Relaxed structures from a DFT study of these cases:
- a layer of atomic O on the stepped Rh(211) surface; 5.6 O atoms/nm²
- subsurface interstitial O under the stepped Rh(211) surface
- inward diffusion of O at the stepped Rh(211) surface
- outward diffusion of O at the stepped Rh(211) surface
- the transition state for diffusion of O into the stepped Rh(211) surface

They can include metastable forms, forms that only their symmetry keeps from distorting, and reference structures, such as a clean host or a free molecule. Many lattices were held, and may come from another functional. Learned potentials proposed many of the starting structures, and made any amorphous part.

A slab (4 O and 56 Rh atoms), relaxed in rev-vdW-DF2 with the first 16 atoms held:
60
Lattice="8.5123 0 0 -1.7025 8.3403 0 0 0 23.6" pbc="T T F"
Rh 4.256 1.738 5.5
Rh 5.959 3.823 5.5
Rh -0.851 5.908 5.5
Rh 0.851 7.993 5.5
Rh 6.81 1.39 6.277
Rh 0 3.475 6.277
Rh 1.702 5.56 6.277
Rh 3.405 7.645 6.277
Rh 0.851 1.042 7.054
Rh 2.554 3.128 7.054
Rh 4.256 5.213 7.054
Rh 5.959 7.298 7.054
Rh 3.405 0.695 7.831
Rh 5.107 2.78 7.831
Rh 6.81 4.865 7.831
Rh 0 6.95 7.831
Rh 5.978 0.333 8.58
Rh 7.679 2.419 8.584
Rh 0.871 4.503 8.58
Rh 2.572 6.589 8.584
Rh 1.72 2.075 9.367
Rh 3.418 4.159 9.374
Rh 5.125 6.245 9.367
Rh -1.689 8.33 9.374
Rh 5.968 3.819 10.132
Rh 0.861 7.989 10.132
Rh 4.262 1.737 10.15
Rh -0.845 5.907 10.15
Rh 6.811 1.397 10.897
Rh 0.007 3.477 10.893
Rh 1.704 5.567 10.897
Rh 3.412 7.647 10.893
Rh 0.853 1.052 11.675
Rh 2.561 3.146 11.704
Rh 4.258 5.222 11.675
Rh 5.966 7.317 11.704
Rh 3.405 0.694 12.452
Rh 5.097 2.788 12.465
Rh 6.81 4.864 12.452
Rh -0.01 6.958 12.465
Rh 5.97 0.326 13.189
Rh 7.662 2.422 13.203
Rh 0.863 4.496 13.19
Rh 2.555 6.593 13.203
Rh 1.756 2.093 13.985
Rh 5.161 6.263 13.985
Rh 0.039 0.014 14.088
Rh 3.444 4.184 14.088
Rh 5.962 3.814 14.717
Rh 0.855 7.984 14.717
Rh 4.225 1.732 14.779
Rh -0.883 5.903 14.779
Rh 6.758 1.328 15.614
Rh -0.006 3.317 15.599
Rh 1.651 5.498 15.614
Rh 3.399 7.487 15.599
O 0.184 1.355 15.816
O 3.589 5.525 15.816
O 5.017 0.942 16.396
O -0.09 5.112 16.396

A slab (4 O and 56 Rh atoms), relaxed in rev-vdW-DF2 with the first 16 atoms held:
60
Lattice="8.5123 0 0 -1.7025 8.3403 0 0 0 23.6" pbc="T T F"
Rh 4.256 1.738 5.5
Rh 5.959 3.823 5.5
Rh -0.851 5.908 5.5
Rh 0.851 7.993 5.5
Rh 6.81 1.39 6.277
Rh 0 3.475 6.277
Rh 1.702 5.56 6.277
Rh 3.405 7.645 6.277
Rh 0.851 1.042 7.054
Rh 2.554 3.128 7.054
Rh 4.256 5.213 7.054
Rh 5.959 7.298 7.054
Rh 3.405 0.695 7.831
Rh 5.107 2.78 7.831
Rh 6.81 4.865 7.831
Rh 0 6.95 7.831
Rh 5.976 0.334 8.579
Rh 7.679 2.419 8.585
Rh 0.871 4.502 8.576
Rh 2.574 6.585 8.572
Rh 1.718 2.072 9.369
Rh 3.416 4.154 9.378
Rh 5.124 6.245 9.371
Rh -1.685 8.333 9.374
Rh 5.966 3.817 10.142
Rh -0.842 5.909 10.143
Rh 0.859 7.991 10.132
Rh 4.255 1.735 10.152
Rh 6.808 1.392 10.891
Rh 0.013 3.477 10.888
Rh 1.71 5.562 10.89
Rh 3.406 7.64 10.887
Rh 0.857 1.05 11.692
Rh 2.562 3.142 11.721
Rh 4.259 5.213 11.673
Rh 5.963 7.303 11.679
Rh 0.003 6.951 12.448
Rh 3.404 0.692 12.452
Rh 5.097 2.785 12.489
Rh 6.816 4.857 12.467
Rh 5.981 0.329 13.195
Rh 7.685 2.408 13.189
Rh 0.852 4.494 13.193
Rh 2.553 6.596 13.206
Rh 5.164 6.269 13.961
Rh 0.015 0.015 14.055
Rh 1.705 2.087 14.07
Rh 3.44 4.182 14.098
Rh 0.817 8.011 14.715
Rh 4.194 1.712 14.782
Rh 5.953 3.83 14.782
Rh -0.885 5.976 14.778
Rh 6.827 1.324 15.525
Rh -0.014 3.45 15.547
Rh 1.662 5.535 15.593
Rh 3.467 7.458 15.589
O 3.584 5.49 15.812
O 5.046 0.881 16.358
O 6.776 3.076 16.436
O -0.05 5.288 16.426

A slab (4 O and 56 Rh atoms), relaxed in rev-vdW-DF2 with the first 16 atoms held:
60
Lattice="8.5123 0 0 -1.7025 8.3403 0 0 0 23.6" pbc="T T F"
Rh 4.256 1.738 5.5
Rh 5.959 3.823 5.5
Rh -0.851 5.908 5.5
Rh 0.851 7.993 5.5
Rh 6.81 1.39 6.277
Rh 0 3.475 6.277
Rh 1.702 5.56 6.277
Rh 3.405 7.645 6.277
Rh 0.851 1.042 7.054
Rh 2.554 3.128 7.054
Rh 4.256 5.213 7.054
Rh 5.959 7.298 7.054
Rh 3.405 0.695 7.831
Rh 5.107 2.78 7.831
Rh 6.81 4.865 7.831
Rh 0 6.95 7.831
Rh 5.978 0.332 8.573
Rh 7.68 2.417 8.573
Rh 0.87 4.502 8.573
Rh 2.573 6.587 8.573
Rh 1.717 2.073 9.377
Rh 3.42 4.158 9.377
Rh 5.122 6.243 9.377
Rh -1.688 8.328 9.377
Rh 4.259 1.735 10.146
Rh 5.962 3.82 10.146
Rh -0.848 5.905 10.146
Rh 0.855 7.99 10.146
Rh 6.814 1.387 10.879
Rh 0.004 3.472 10.879
Rh 1.707 5.557 10.879
Rh 3.409 7.642 10.879
Rh 0.854 1.04 11.693
Rh 2.557 3.125 11.693
Rh 4.259 5.21 11.693
Rh 5.962 7.295 11.693
Rh 3.41 0.691 12.471
Rh 5.112 2.776 12.471
Rh 6.815 4.861 12.471
Rh 0.005 6.946 12.471
Rh 5.977 0.333 13.182
Rh 7.679 2.418 13.182
Rh 0.869 4.503 13.182
Rh 2.572 6.588 13.182
Rh 8.507 0.004 14.063
Rh 1.697 2.089 14.063
Rh 3.4 4.174 14.063
Rh 5.102 6.259 14.063
Rh 4.194 1.789 14.789
Rh 5.896 3.874 14.789
Rh -0.914 5.959 14.789
Rh 0.789 8.044 14.789
Rh 6.846 1.361 15.51
Rh 0.036 3.446 15.51
Rh 1.739 5.531 15.51
Rh 3.441 7.616 15.51
O 5.106 1.044 16.389
O 6.809 3.129 16.389
O -0.001 5.214 16.389
O 1.701 7.299 16.389

A slab (4 O and 56 Rh atoms), relaxed in rev-vdW-DF2 with the first 16 atoms held:
60
Lattice="8.5123 0 0 -1.7025 8.3403 0 0 0 23.6" pbc="T T F"
Rh 4.256 1.738 5.5
Rh 5.959 3.823 5.5
Rh -0.851 5.908 5.5
Rh 0.851 7.993 5.5
Rh 6.81 1.39 6.277
Rh 0 3.475 6.277
Rh 1.702 5.56 6.277
Rh 3.405 7.645 6.277
Rh 0.851 1.042 7.054
Rh 2.554 3.128 7.054
Rh 4.256 5.213 7.054
Rh 5.959 7.298 7.054
Rh 3.405 0.695 7.831
Rh 5.107 2.78 7.831
Rh 6.81 4.865 7.831
Rh 0 6.95 7.831
Rh 5.975 0.334 8.585
Rh 7.679 2.419 8.584
Rh 0.872 4.5 8.576
Rh 2.571 6.588 8.584
Rh 1.721 2.077 9.369
Rh 3.416 4.154 9.369
Rh 5.119 6.242 9.37
Rh -1.687 8.331 9.37
Rh 5.964 3.813 10.131
Rh -0.843 5.901 10.142
Rh 0.862 7.99 10.131
Rh 4.257 1.737 10.158
Rh 6.808 1.396 10.897
Rh 0.007 3.473 10.897
Rh 1.706 5.554 10.897
Rh 3.399 7.646 10.897
Rh 0.856 1.055 11.673
Rh 2.548 3.132 11.743
Rh 4.245 5.206 11.673
Rh 5.955 7.301 11.663
Rh 6.808 4.861 12.441
Rh 0.004 6.953 12.441
Rh 3.397 0.708 12.474
Rh 5.093 2.785 12.475
Rh 5.989 0.323 13.202
Rh 7.668 2.427 13.206
Rh 0.858 4.512 13.185
Rh 2.56 6.597 13.206
Rh 5.153 6.248 13.952
Rh -1.687 8.298 13.952
Rh 1.703 2.053 14.121
Rh 3.436 4.177 14.121
Rh 5.968 3.833 14.714
Rh 0.843 7.982 14.713
Rh 4.276 1.722 14.8
Rh -0.894 5.942 14.763
Rh 6.986 1.356 15.589
Rh -0.039 3.538 15.626
Rh 1.632 5.585 15.626
Rh 3.474 7.477 15.589
O 0.434 1.674 15.84
O 3.553 5.493 15.84
O 5.232 0.94 16.334
O -0.125 5.314 16.458

A slab (4 O and 56 Rh atoms), relaxed in rev-vdW-DF2 with the first 16 atoms held:
60
Lattice="8.5123 0 0 -1.7025 8.3403 0 0 0 23.6" pbc="T T F"
Rh 4.256 1.738 5.5
Rh 5.959 3.823 5.5
Rh -0.851 5.908 5.5
Rh 0.851 7.993 5.5
Rh 6.81 1.39 6.277
Rh 0 3.475 6.277
Rh 1.702 5.56 6.277
Rh 3.405 7.645 6.277
Rh 0.851 1.042 7.054
Rh 2.554 3.128 7.054
Rh 4.256 5.213 7.054
Rh 5.959 7.298 7.054
Rh 3.405 0.695 7.831
Rh 5.107 2.78 7.831
Rh 6.81 4.865 7.831
Rh 0 6.95 7.831
Rh 5.971 0.336 8.583
Rh 7.683 2.421 8.588
Rh 0.87 4.507 8.58
Rh 2.57 6.592 8.578
Rh 0.015 0 9.378
Rh 1.718 2.08 9.38
Rh 3.418 4.166 9.367
Rh 5.12 6.256 9.364
Rh 4.262 1.731 10.147
Rh 5.963 3.824 10.132
Rh -0.841 5.907 10.148
Rh 0.854 7.999 10.134
Rh 6.817 1.382 10.895
Rh -0.005 3.468 10.896
Rh 1.705 5.575 10.895
Rh 3.4 7.643 10.905
Rh 0.85 1.043 11.702
Rh 2.611 3.121 11.651
Rh 4.251 5.22 11.667
Rh 5.956 7.295 11.687
Rh 3.409 0.687 12.48
Rh 5.122 2.769 12.453
Rh 6.807 4.868 12.458
Rh -0.001 6.95 12.464
Rh 5.977 0.317 13.205
Rh 7.654 2.41 13.233
Rh 0.814 4.572 13.219
Rh 2.566 6.602 13.268
O 2.531 3.61 13.631
Rh 5.086 6.224 13.983
Rh 6.793 8.302 14.057
Rh 1.658 1.943 14.231
Rh 5.916 3.819 14.692
Rh 0.782 7.978 14.741
Rh 4.252 1.683 14.834
Rh -0.931 5.927 14.805
Rh 3.501 4.468 15.08
Rh 6.863 1.418 15.519
Rh -0.102 3.449 15.537
Rh 3.416 7.578 15.627
Rh 1.463 5.765 16.012
O 5.225 1.011 16.486
O -0.305 5.155 16.53
O 3.382 5.808 16.519

A slab (4 O and 56 Rh atoms), relaxed in rev-vdW-DF2 with the first 16 atoms held:
60
Lattice="8.5123 0 0 -1.7025 8.3403 0 0 0 23.6" pbc="T T F"
Rh 4.256 1.738 5.5
Rh 5.959 3.823 5.5
Rh -0.851 5.908 5.5
Rh 0.851 7.993 5.5
Rh 6.81 1.39 6.277
Rh 0 3.475 6.277
Rh 1.702 5.56 6.277
Rh 3.405 7.645 6.277
Rh 0.851 1.042 7.054
Rh 2.554 3.128 7.054
Rh 4.256 5.213 7.054
Rh 5.959 7.298 7.054
Rh 3.405 0.695 7.831
Rh 5.107 2.78 7.831
Rh 6.81 4.865 7.831
Rh 0 6.95 7.831
Rh 5.999 0.31 8.584
Rh 7.646 2.419 8.595
Rh 0.862 4.51 8.593
Rh 2.56 6.619 8.586
Rh 1.572 1.992 9.298
Rh 3.472 4.324 9.294
Rh 5.149 6.261 9.395
Rh 6.816 8.302 9.399
Rh 4.441 1.582 10.197
Rh 5.981 3.818 10.166
Rh -0.83 5.892 10.178
Rh 0.86 7.97 10.168
O 2.959 2.808 10.359
Rh 6.871 1.376 10.952
Rh 0.018 3.468 10.955
Rh 1.709 5.538 10.964
Rh 3.428 7.581 10.951
Rh 4.261 5.183 11.741
Rh 5.979 7.287 11.726
Rh 0.879 1.034 11.758
Rh 2.497 3.167 12.189
Rh 3.422 0.673 12.535
Rh 5.112 2.76 12.543
Rh 6.805 4.863 12.499
Rh 0.002 6.952 12.513
Rh 5.988 0.311 13.237
Rh 7.69 2.403 13.28
Rh 0.78 4.564 13.331
Rh 2.565 6.576 13.293
Rh 5.141 6.264 14.022
Rh -1.685 8.33 14.116
Rh 1.687 2.051 14.34
Rh 3.434 4.219 14.371
Rh 5.971 3.82 14.758
Rh 0.796 7.995 14.792
Rh 4.239 1.697 14.872
Rh -0.936 5.958 14.887
Rh 6.868 1.387 15.557
Rh -0.089 3.407 15.606
Rh 3.448 7.476 15.672
Rh 1.571 5.568 15.753
O 3.486 5.521 16.02
O 5.182 0.933 16.451
O -0.17 5.161 16.541

A slab (4 O and 56 Rh atoms), relaxed in rev-vdW-DF2 with the first 16 atoms held:
60
Lattice="8.5123 0 0 -1.7025 8.3403 0 0 0 23.6" pbc="T T F"
Rh 4.256 1.738 5.5
Rh 5.959 3.823 5.5
Rh -0.851 5.908 5.5
Rh 0.851 7.993 5.5
Rh 6.81 1.39 6.277
Rh 0 3.475 6.277
Rh 1.702 5.56 6.277
Rh 3.405 7.645 6.277
Rh 0.851 1.042 7.054
Rh 2.554 3.128 7.054
Rh 4.256 5.213 7.054
Rh 5.959 7.298 7.054
Rh 3.405 0.695 7.831
Rh 5.107 2.78 7.831
Rh 6.81 4.865 7.831
Rh 0 6.95 7.831
Rh 5.966 0.315 8.578
Rh 7.689 2.412 8.572
Rh 0.884 4.512 8.579
Rh 2.57 6.587 8.586
Rh 1.723 2.064 9.374
Rh 3.401 4.158 9.389
Rh 5.114 6.256 9.38
Rh -1.671 8.325 9.375
Rh 5.919 3.86 10.055
Rh 0.866 7.987 10.147
Rh 4.249 1.724 10.165
Rh -0.829 5.922 10.15
Rh 6.821 1.271 10.85
Rh 0.111 3.495 10.869
Rh 1.715 5.569 10.929
Rh 3.394 7.63 10.924
Rh 0.878 1.029 11.726
Rh 2.538 3.13 11.74
Rh 4.246 5.213 11.725
Rh 5.966 7.31 11.706
O 6.726 3.098 11.806
Rh 3.394 0.666 12.504
Rh 0.024 6.962 12.496
Rh 4.898 2.77 12.631
Rh 6.827 5.014 12.552
Rh 5.982 0.331 13.242
Rh 0.878 4.496 13.251
Rh 2.563 6.591 13.273
Rh 7.794 2.327 13.402
Rh 5.144 6.28 14.03
Rh 1.765 2.066 14.144
Rh -1.663 8.297 14.125
Rh 3.427 4.193 14.266
Rh 6.001 3.791 14.756
Rh 0.826 7.986 14.78
Rh 4.242 1.678 14.903
Rh -0.878 5.923 14.871
Rh 6.872 1.366 15.596
Rh -0.042 3.417 15.604
Rh 1.614 5.545 15.715
Rh 3.442 7.466 15.674
O 3.537 5.491 15.934
O 5.186 0.906 16.486
O -0.102 5.163 16.549

A slab (4 O and 56 Rh atoms), relaxed in rev-vdW-DF2 with the first 16 atoms held:
60
Lattice="8.5123 0 0 -1.7025 8.3403 0 0 0 23.6" pbc="T T F"
Rh 4.256 1.738 5.5
Rh 5.959 3.823 5.5
Rh -0.851 5.908 5.5
Rh 0.851 7.993 5.5
Rh 6.81 1.39 6.277
Rh 0 3.475 6.277
Rh 1.702 5.56 6.277
Rh 3.405 7.645 6.277
Rh 0.851 1.042 7.054
Rh 2.554 3.128 7.054
Rh 4.256 5.213 7.054
Rh 5.959 7.298 7.054
Rh 3.405 0.695 7.831
Rh 5.107 2.78 7.831
Rh 6.81 4.865 7.831
Rh 0 6.95 7.831
Rh 5.972 0.332 8.582
Rh 7.677 2.416 8.585
Rh 0.867 4.506 8.573
Rh 2.57 6.592 8.577
Rh 1.715 2.075 9.378
Rh 3.415 4.159 9.365
Rh 5.117 6.247 9.379
Rh -1.69 8.333 9.38
Rh 5.959 3.821 10.135
Rh -0.846 5.907 10.147
Rh 0.86 7.996 10.133
Rh 4.259 1.735 10.154
Rh 6.823 1.381 10.893
Rh -0.011 3.462 10.876
Rh 1.688 5.572 10.873
Rh 3.41 7.654 10.893
Rh 0.867 1.042 11.7
Rh 2.558 3.104 11.686
Rh 4.257 5.212 11.67
Rh 5.961 7.294 11.69
Rh 3.429 0.677 12.49
Rh 5.137 2.758 12.461
Rh 6.819 4.868 12.466
Rh -0.006 6.962 12.46
Rh 5.984 0.325 13.211
Rh 7.683 2.41 13.23
Rh 0.827 4.498 13.179
Rh 2.568 6.605 13.249
O 2.899 4.456 13.347
Rh 5.143 6.277 14.032
Rh 1.717 2.049 14.115
Rh -1.682 8.335 14.062
Rh 5.991 3.82 14.706
Rh 0.817 8.017 14.729
Rh 4.235 1.75 14.808
Rh -0.889 5.929 14.791
Rh 3.584 4.335 15.18
Rh 6.881 1.417 15.512
Rh -0.027 3.448 15.511
Rh 3.437 7.545 15.664
Rh 1.499 5.733 15.969
O 5.218 1.011 16.429
O -0.258 5.142 16.518
O 3.373 5.77 16.549

A slab (4 O and 56 Rh atoms), relaxed in rev-vdW-DF2 with the first 16 atoms held:
60
Lattice="8.5123 0 0 -1.7025 8.3403 0 0 0 23.6" pbc="T T F"
Rh 4.256 1.738 5.5
Rh 5.959 3.823 5.5
Rh -0.851 5.908 5.5
Rh 0.851 7.993 5.5
Rh 6.81 1.39 6.277
Rh 0 3.475 6.277
Rh 1.702 5.56 6.277
Rh 3.405 7.645 6.277
Rh 0.851 1.042 7.054
Rh 2.554 3.128 7.054
Rh 4.256 5.213 7.054
Rh 5.959 7.298 7.054
Rh 3.405 0.695 7.831
Rh 5.107 2.78 7.831
Rh 6.81 4.865 7.831
Rh 0 6.95 7.831
Rh 5.975 0.334 8.583
Rh 7.679 2.417 8.586
Rh 0.871 4.505 8.58
Rh 2.571 6.586 8.581
Rh 1.719 2.075 9.369
Rh 3.416 4.156 9.371
Rh 5.118 6.246 9.37
Rh -1.682 8.336 9.369
Rh 4.259 1.742 10.149
Rh 5.965 3.82 10.126
Rh -0.837 5.906 10.14
Rh 0.862 7.992 10.139
Rh 6.802 1.392 10.897
Rh 0.006 3.477 10.892
Rh 1.709 5.568 10.894
Rh 3.411 7.641 10.899
Rh 0.843 1.059 11.687
Rh 2.552 3.159 11.722
Rh 4.253 5.203 11.678
Rh 5.979 7.301 11.655
Rh 3.439 0.689 12.424
Rh 6.802 4.868 12.439
Rh 5.069 2.774 12.494
Rh 0.006 6.962 12.466
Rh 6.021 0.305 13.202
Rh 7.619 2.426 13.212
Rh 0.829 4.548 13.179
Rh 2.581 6.588 13.233
Rh 5.179 6.25 13.95
Rh -1.628 8.294 14.008
Rh 1.51 2.268 14.079
Rh 3.432 4.19 14.126
O 3.013 1.145 14.408
Rh 5.95 3.844 14.699
Rh -0.931 5.901 14.817
Rh 0.88 7.694 14.939
Rh 4.735 1.605 15.125
Rh 7.219 1.281 15.611
Rh -0.139 3.458 15.572
Rh 1.616 5.389 15.741
Rh 3.569 7.305 15.691
O 3.523 5.297 15.907
O -0.168 5.192 16.539
O 5.677 0.641 16.624

A slab (4 O and 56 Rh atoms), relaxed in rev-vdW-DF2 with the first 16 atoms held:
60
Lattice="8.5123 0 0 -1.7025 8.3403 0 0 0 23.6" pbc="T T F"
Rh 4.256 1.738 5.5
Rh 5.959 3.823 5.5
Rh -0.851 5.908 5.5
Rh 0.851 7.993 5.5
Rh 6.81 1.39 6.277
Rh 0 3.475 6.277
Rh 1.702 5.56 6.277
Rh 3.405 7.645 6.277
Rh 0.851 1.042 7.054
Rh 2.554 3.128 7.054
Rh 4.256 5.213 7.054
Rh 5.959 7.298 7.054
Rh 3.405 0.695 7.831
Rh 5.107 2.78 7.831
Rh 6.81 4.865 7.831
Rh 0 6.95 7.831
Rh 5.973 0.332 8.581
Rh 7.68 2.425 8.586
Rh 0.871 4.505 8.581
Rh 2.57 6.585 8.579
Rh 0.016 0.001 9.366
Rh 1.72 2.081 9.384
Rh 3.414 4.16 9.383
Rh 5.123 6.253 9.358
Rh 4.264 1.728 10.137
Rh 5.966 3.821 10.136
Rh -0.846 5.91 10.142
Rh 0.859 7.995 10.13
Rh 6.805 1.392 10.894
Rh 0.008 3.478 10.898
Rh 1.698 5.562 10.91
Rh 3.404 7.636 10.9
Rh 0.837 1.035 11.682
Rh 2.555 3.121 11.693
Rh 4.263 5.223 11.665
Rh 5.955 7.307 11.673
Rh 5.129 2.777 12.437
Rh 3.411 0.636 12.453
Rh 6.81 4.891 12.454
Rh 0 6.951 12.463
Rh 5.984 0.319 13.199
Rh 7.66 2.439 13.227
Rh 0.849 4.538 13.223
Rh 2.562 6.562 13.257
O 3.323 3.155 13.739
Rh 0.001 0.002 14.049
Rh 5.104 6.257 13.975
Rh 1.615 2.066 14.094
Rh 5.927 3.865 14.719
Rh 0.781 8.006 14.721
Rh -0.924 5.954 14.784
Rh 4.24 1.763 14.884
Rh 3.426 4.592 15.048
Rh 6.857 1.425 15.503
Rh -0.093 3.472 15.522
Rh 3.378 7.572 15.585
Rh 1.388 5.798 16.094
O 5.199 0.981 16.452
O -0.377 5.15 16.536
O 3.294 5.848 16.551

A slab (4 O and 56 Rh atoms), relaxed in rev-vdW-DF2 with the first 16 atoms held:
60
Lattice="8.5123 0 0 -1.7025 8.3403 0 0 0 23.6" pbc="T T F"
Rh 4.256 1.738 5.5
Rh 5.959 3.823 5.5
Rh -0.851 5.908 5.5
Rh 0.851 7.993 5.5
Rh 6.81 1.39 6.277
Rh 0 3.475 6.277
Rh 1.702 5.56 6.277
Rh 3.405 7.645 6.277
Rh 0.851 1.042 7.054
Rh 2.554 3.128 7.054
Rh 4.256 5.213 7.054
Rh 5.959 7.298 7.054
Rh 3.405 0.695 7.831
Rh 5.107 2.78 7.831
Rh 6.81 4.865 7.831
Rh 0 6.95 7.831
Rh 5.977 0.328 8.583
Rh 7.68 2.42 8.588
Rh 0.87 4.506 8.581
Rh 2.577 6.589 8.585
Rh 0.022 0 9.368
Rh 1.727 2.063 9.359
Rh 3.409 4.151 9.369
Rh 5.119 6.251 9.379
Rh 5.967 3.823 10.133
Rh -0.847 5.902 10.147
Rh 0.855 7.981 10.136
Rh 4.266 1.729 10.153
Rh 6.81 1.405 10.895
Rh 0.014 3.46 10.893
Rh 1.689 5.56 10.9
Rh 3.4 7.652 10.92
Rh 0.873 1.051 11.694
Rh 2.545 3.099 11.673
Rh 4.157 5.162 11.656
Rh 5.996 7.434 11.673
Rh 3.414 0.681 12.482
Rh 5.102 2.756 12.483
Rh 6.946 4.773 12.498
Rh 0.019 6.953 12.491
O 5.467 5.992 12.896
Rh 7.696 2.379 13.246
Rh 0.906 4.477 13.203
Rh 5.963 0.322 13.253
Rh 2.551 6.594 13.289
Rh 3.38 4.13 14.014
Rh 1.711 2.056 14.066
Rh 6.814 8.298 14.132
Rh 5.975 3.821 14.743
Rh 4.87 6.201 14.749
Rh 4.211 1.796 14.808
Rh 0.818 8.037 14.752
Rh -0.802 5.92 14.86
Rh 6.843 1.45 15.52
Rh 0.016 3.412 15.517
Rh 1.849 5.575 15.672
Rh 3.225 7.861 15.936
O 3.682 6.018 16.342
O 5.13 1.357 16.523
O 0.115 5.121 16.461

A slab (4 O and 56 Rh atoms), relaxed in rev-vdW-DF2 with the first 16 atoms held:
60
Lattice="8.5123 0 0 -1.7025 8.3403 0 0 0 23.6" pbc="T T F"
Rh 4.256 1.738 5.5
Rh 5.959 3.823 5.5
Rh -0.851 5.908 5.5
Rh 0.851 7.993 5.5
Rh 6.81 1.39 6.277
Rh 0 3.475 6.277
Rh 1.702 5.56 6.277
Rh 3.405 7.645 6.277
Rh 0.851 1.042 7.054
Rh 2.554 3.128 7.054
Rh 4.256 5.213 7.054
Rh 5.959 7.298 7.054
Rh 3.405 0.695 7.831
Rh 5.107 2.78 7.831
Rh 6.81 4.865 7.831
Rh 0 6.95 7.831
Rh 5.974 0.331 8.581
Rh 7.673 2.415 8.586
Rh 0.87 4.506 8.581
Rh 2.575 6.591 8.578
Rh 1.704 2.07 9.366
Rh 3.41 4.156 9.358
Rh 5.119 6.248 9.383
Rh -1.696 8.324 9.384
Rh 4.255 1.732 10.142
Rh 5.963 3.816 10.135
Rh -0.841 5.902 10.137
Rh 0.85 7.984 10.131
Rh 6.809 1.383 10.899
Rh -0.002 3.48 10.894
Rh 1.71 5.563 10.901
Rh 3.403 7.649 10.911
Rh 0.856 1.057 11.681
Rh 2.544 3.13 11.673
Rh 4.248 5.204 11.664
Rh 5.965 7.298 11.695
Rh 6.817 4.846 12.437
Rh 3.406 0.695 12.463
Rh 5.085 2.775 12.454
Rh 0.056 6.957 12.455
Rh 5.939 0.347 13.222
Rh 7.655 2.434 13.228
Rh 0.884 4.5 13.202
Rh 2.594 6.602 13.25
O 6.074 6.545 13.757
Rh 1.704 2.083 14.045
Rh 3.405 4.169 13.972
Rh 0.004 0.09 14.091
Rh 5.909 3.849 14.72
Rh 0.83 8.059 14.722
Rh 4.198 1.801 14.786
Rh -0.878 5.922 14.88
Rh 4.679 6.152 15.058
Rh 6.794 1.486 15.522
Rh -0.022 3.425 15.501
Rh 1.79 5.606 15.588
Rh 3.103 7.915 16.119
O 0.093 5.141 16.44
O 5.097 1.435 16.541
O 3.444 6.039 16.581

A slab (4 O and 56 Rh atoms), relaxed in rev-vdW-DF2 with the first 16 atoms held:
60
Lattice="8.5123 0 0 -1.7025 8.3403 0 0 0 23.6" pbc="T T F"
Rh 4.256 1.738 5.5
Rh 5.959 3.823 5.5
Rh -0.851 5.908 5.5
Rh 0.851 7.993 5.5
Rh 6.81 1.39 6.277
Rh 0 3.475 6.277
Rh 1.702 5.56 6.277
Rh 3.405 7.645 6.277
Rh 0.851 1.042 7.054
Rh 2.554 3.128 7.054
Rh 4.256 5.213 7.054
Rh 5.959 7.298 7.054
Rh 3.405 0.695 7.831
Rh 5.107 2.78 7.831
Rh 6.81 4.865 7.831
Rh 0 6.95 7.831
Rh 5.99 0.353 8.541
Rh 2.557 6.569 8.542
Rh 7.678 2.426 8.596
Rh 0.865 4.503 8.59
Rh 1.713 2.079 9.385
Rh 3.407 4.166 9.393
Rh 5.149 6.22 9.351
Rh -1.697 8.339 9.388
Rh 5.956 3.814 10.15
Rh 0.841 8.002 10.143
Rh 4.247 1.747 10.165
Rh -0.84 5.912 10.161
Rh 3.464 7.596 10.678
Rh 6.79 1.397 10.92
Rh 0 3.48 10.912
Rh 1.695 5.575 10.921
Rh 0.805 1.065 11.709
Rh 2.542 3.183 11.744
Rh 4.254 5.216 11.71
Rh 5.963 7.304 11.704
Rh 3.218 0.848 12.504
Rh 5.086 2.787 12.515
Rh 6.806 4.872 12.48
Rh -0.008 6.947 12.5
O 2.998 7.949 12.505
Rh 0.822 4.476 13.224
Rh 7.703 2.45 13.271
Rh 6.167 0.42 13.425
Rh 2.48 6.375 13.475
Rh 5.185 6.245 14.022
Rh -1.615 8.33 14.118
Rh 1.704 2.115 14.153
Rh 3.468 4.13 14.234
Rh 5.984 3.802 14.748
Rh 0.846 8.001 14.804
Rh 4.247 1.694 14.889
Rh -0.853 5.935 14.852
Rh 6.932 1.431 15.635
Rh -0.074 3.445 15.583
Rh 3.534 7.427 15.726
Rh 1.625 5.462 15.797
O 3.548 5.452 15.953
O 5.216 0.906 16.454
O -0.147 5.178 16.56

A slab (4 O and 56 Rh atoms), relaxed in rev-vdW-DF2 with the first 16 atoms held:
60
Lattice="8.5123 0 0 -1.7025 8.3403 0 0 0 23.6" pbc="T T F"
Rh 4.256 1.738 5.5
Rh 5.959 3.823 5.5
Rh -0.851 5.908 5.5
Rh 0.851 7.993 5.5
Rh 6.81 1.39 6.277
Rh 0 3.475 6.277
Rh 1.702 5.56 6.277
Rh 3.405 7.645 6.277
Rh 0.851 1.042 7.054
Rh 2.554 3.128 7.054
Rh 4.256 5.213 7.054
Rh 5.959 7.298 7.054
Rh 3.405 0.695 7.831
Rh 5.107 2.78 7.831
Rh 6.81 4.865 7.831
Rh 0 6.95 7.831
Rh 5.973 0.339 8.571
Rh 7.681 2.421 8.574
Rh 0.875 4.507 8.582
Rh 2.562 6.586 8.587
Rh 5.128 6.242 9.345
Rh 0.022 0.002 9.364
Rh 1.716 2.076 9.37
Rh 3.406 4.147 9.378
Rh 5.96 3.814 10.131
Rh -0.843 5.901 10.15
Rh 4.245 1.731 10.168
Rh 0.842 7.99 10.15
Rh 3.41 7.679 10.826
Rh 6.823 1.418 10.874
Rh 0.011 3.468 10.887
Rh 1.687 5.557 10.94
Rh 4.294 5.14 11.639
Rh 6.028 7.33 11.643
Rh 0.851 1.061 11.707
Rh 2.543 3.131 11.742
Rh 3.367 0.66 12.52
Rh 5.056 2.774 12.5
Rh 6.818 4.836 12.452
Rh -0.075 6.958 12.492
O 3.765 6.807 12.691
Rh 5.993 0.398 13.194
Rh 7.65 2.407 13.235
Rh 0.801 4.424 13.215
Rh 2.154 6.524 13.633
Rh 0.003 0.026 14.103
Rh 1.695 2.094 14.099
Rh 5.246 6.243 14.062
Rh 3.374 4.214 14.24
Rh 5.938 3.818 14.715
Rh 4.196 1.71 14.833
Rh -0.879 5.935 14.859
Rh 0.699 8.106 14.922
Rh 6.805 1.395 15.521
Rh -0.119 3.378 15.541
Rh 3.435 7.432 15.713
Rh 1.56 5.408 15.922
O 3.495 5.46 15.949
O 5.128 0.923 16.419
O -0.245 5.092 16.551
